Simulation summary

compound; space group; system; method; remark; result
gas-phase reaction SnMe3Et → SnMe3 + Et; -; -; r2SCAN-D4//PBE0-D3(BJ); -; bond dissociation enthalpy at 298 K 243.2 kJ/mol
B₄Rh₅; P6₃/mmc, no. 194; DFT-r2SCAN optimised crystal structure; r2SCAN + SOC + Boltzmann transport with a constant relaxation time; "the same calculation in r2SCAN missed its lab check on Hall coefficients for a constant mean free path; a component's sign depends on the scattering that is assumed"; "ordinary Hall coefficient R_0 at 295 K in a weak field parallel to a (negative for electron-like carriers) 4.86 ×10⁻¹⁰ m³/C; low-field ordinary R_H (295 K, H ∥ c) -0.065 ×10⁻¹⁰ m³/C; directionally averaged low-field Hall coefficient R_0 at T = 295 K 3.22 ×10⁻¹⁰ m³/C"
reaction Zn(Me-amd)(C2H5)* → Zn(C2H5)* + Me-amd* on Ir(111); -; Me-amd: N,N'-dimethylacetamidinate; rev-vdW-DF2; this method puts whole depositions too far uphill; surface reaction energy ΔE, each adsorbate in its own cell -0.55 eV
Si dangling bond (backed by two Si and one O) with added F near the interface of HfO2/SiO2 on Si(001); -; 0.5 Å from the bottom SiO₂/Si(001) interface (interface 4), on the Si side; DFT (r2SCAN); "one site in one model; shallow levels aren't counted; a lower structure may be missing"; stable charge state throughout the Si band gap 0.00 e
c-Si; -; F interstitial defect paired with a substitutional Zn impurity, spin-1/2 center with charge 0, near-Cs symmetry; DD-PBE0 on HSE06 geometries; -; "summed spin population Σρ(F) 0.02 electrons; summed spin population Σρ(Si) 0.87 electrons; summed spin population Σρ(Zn) 0.12 electrons"
Ta; Im3̄m, no. 229; free-standing 1.81 nm thick (111) film, 19-layer slab; PBEsol on rescaled r2SCAN geometries; this method missed its lab check on elements' work functions; work function 3.88 eV
amorphous Si₃N₄ film surface with NH₂ and NH site densities of 4.3 and 4.3 nm⁻², respectively; -; reaction N-H* + Si2Cl6 → N-Si(SiCl3)Cl2* + HCl, 1.16 nm² supercell; optB88-vdW//r2SCAN+rVV10; "not checked against measurements; its edge-sharing tetrahedra may be unusually reactive; one patch of a glass that a learned potential made; the adsorbed by-product has given its proton to another atom; the slab has a lower form"; "final-state energy with products adsorbed, relative to reactants at infinite separation -1.34 eV; E_des of the gaseous product 0.85 eV"
SiH₃I(a) → SiH₂I(a) + H(a) on the (110) face of CsCl-prototype RuSi terminated by both Ru and Si; -; -; harmonic transition-state theory on RPBE//rev-vdW-DF2; "a pose with a barely broken bond is lower; it probably has a faster way to split"; "log10(k_f/s⁻¹) at 200 °C 10.1; log10(k_f/s⁻¹) at 300 °C 10.7; log10(k_f/s⁻¹) at 400 °C 11.1"
gas-phase ion-pair formation e⁻ + WO(OMe) → WO⁻ + OCH3⁺ (rearranged) + e⁻; -; -; PBE0-D3(BJ)//ωB97X-D3(BJ); not checked against measurements; thermochemical onset at 0 K 10.81 eV
pristine α-Al₂O₃(0001); -; "C atom (bonded to H and 2 C, and to Al of the surface; one of 2 alike) of intact adsorbed MgCp2, adsorbate coverage of 0.73 per nm²"; HSE06 ΔSCF on r2SCAN+rVV10 geometries; "its lab check passed, but had no case like this; partly dissociated, with a bond stretched by over 18%"; binding energy E_b of the carbon 1s level with respect to the vacuum level of the surface without adsorbates (calibrated to one measured line) 289.05 eV
oxygen–bismuth neutral-atom pair in isolation; -; lowest-energy electronic solution found, vs. two non-interacting atoms; scalar-relativistic CCSD(T); not checked against measurements; interatomic potential energy U(r) at r = 0.8 Å 214.4 eV
Ge; Fd3̄m, no. 227; fully relaxed (111)[1̄1̄2] shear deformation; DFT (r2SCAN); -; volume strain ε_V under 21% applied shear strain 0.6 %
gaseous Mo(NtBu)H2; -; name: (tert-butylimido)dihydridomolybdenum; ωB97M-V//ωB97X-D3(BJ); not checked against measurements; "first vertical ionization energy 8.22 eV; first adiabatic ionization energy 6.84 eV; vertical electron affinity 0.77 eV; EA_adiab 1.08 eV; first VDE of the corresponding monoanion 1.73 eV"
Si substituting for Ni at the metastable form of the coincidence interface of Si-terminated NiSi2(111) with N-terminated TiN(111); -; 1 antisite/0.88 nm², 7:12 surface-cell match, twist angle 10.9°, strain in TiN of -2.8% and -2.8%; DFT (r2SCAN); "not checked against measurements; an idealized interface, with no sites tried inside the TiN; the clean interface may be only metastable; the conductor would break within itself first; the fracture surfaces are metastable"; free-surface segregation energy from a substitutional site in bulk NiSi2 (negative if bound) (antisite atom on the TiN fracture surface) -3.35 eV
polar orthorhombic (Pca21) HfO2 with Sr on 6.25% of the cation sites and compensating vacancies on 3.12% of the O sites; -; (111) film at +2% biaxial strain, one quasi-random Hf30Sr2O62 cell; DFT (r2SCAN); "not checked against measurements; the polar phase is strongly distorted"; "mean static dielectric constant at fixed strain 27.7; ε_⊥ (static, normal to the film plane, fixed strain) 27.3; ε_∞ (mean) 4.57; ε_a at fixed strain (static, long axis) 21.8; static dielectric constant along b at fixed strain 27.2; clamped static relative permittivity along the polar axis c 34.1"
amorphous In-Ga-Zn-O (In:Ga:Zn = 1:1:4); -; "Ga atom (bonded to 4 O; 2.93 Å from the defect) at an O vacancy (charge 0; the missing O was bonded to 1 In, 1 Ga and 1 Zn; nearest metals In at 1.1 Å, Zn at 1.8 Å, Ga at 2.9 Å, Zn at 3.1 Å and Zn at 3.3 Å)"; HSE06 on r2SCAN geometries; "such values missed their lab check; a learned potential made the glass"; gallium-71 quadrupolar coupling C_Q 24.3 MHz
initially clean Cu(111) after adsorption of 13.7 I atoms per nm²; -; removal of one surface atom as Cu(g), 0.66 nm² surface cell; r2SCAN+rVV10; "not checked against measurements; a rebuilt layer, which a real surface needn't reach; an upper bound; r2SCAN+rVV10's magnetism here may be an artefact"; energy required for removal at the least strongly held site found, any ligands being taken from the surface 4.66 eV
clean Pt(111); -; "surface Pt atom (bonded to 12 Pt; 2.3 Å below the surface's top heavy atom; one of 16 alike)"; r2SCAN+rVV10; -; "Pt-Pt bond length (min) 2.76 Å; largest bond length d(Pt–Pt) 2.79 Å"
w-GaN with 41.7% Sc on the cation sublattice, ordered as complete columns parallel to c; -; Ga₂₈Sc₂₀N₄₈ supercell, zero stress; DFT (PBEsol); the same calculation in HSE06 missed its lab check; calculated bandgap (counting any defect levels) 2.70 eV
the aqueous reaction SiF4 + H3PO4 → HF + SiF3(OP(O)(OH)2); -; undissociated molecules at 1 mol/L in pure water, no explicit solvent; ωB97M-V/SMD//B3LYP-D4; "checked against only a few measurements; the continuum hydrates HF too weakly"; "Gibbs free energy change for the reaction at 25 °C 36.2 kJ/mol; electronic reaction energy ΔE 29.7 kJ/mol"
interstitial N at the coincidence interface of Al3Sc(111) with Si-terminated 3C-SiC(111); -; one impurity atom per 1.16 nm², near-coincidence match of 4:13 surface cells, in-plane rotation 13.9°, misfit accommodated by straining SiC 4.1% and 4.1%; RPBE; "not checked against measurements; an idealized interface, with no sites tried inside the SiC"; lowest segregation energy relative to an interstitial site in bulk Al₃Sc (negative = favored) -1.62 eV
gas-phase dissociation SnMeEt → SnMe + C2H5; -; -; ωB97M-V//ωB97X-D3(BJ); not checked against measurements; bond dissociation energy at 0 K 2.15 eV
Cl-atom loss on electron ionization of gaseous InCl(OH₂) (products: In(OH₂)⁺ + Cl + 2 e⁻); -; -; ωB97M-V//ωB97X-D3(BJ); not checked against measurements; thermochemical onset at 0 K 9.66 eV
AbC AcB-stacked antiparallel bilayer SnSe₂; -; notation starts at the bottom, capitals mark anions, subject to a perpendicular field D/ε0, positive when directed upward, structure kept fixed, step is the potential change from the lower vacuum to the upper, net of the bare applied-field drop; DFT (LDA); not checked against measurements; "electrostatic potential step Δφ at -2 V/nm -2124.5 mV; electrostatic potential step Δφ at -1 V/nm -1042.8 mV; electrostatic potential step Δφ at -0.4 V/nm -393.9 mV; electrostatic potential step Δφ at 0 V/nm 38.7 mV; electrostatic potential step Δφ at 0.4 V/nm 471.4 mV; electrostatic potential step Δφ at 1 V/nm 1120.2 mV"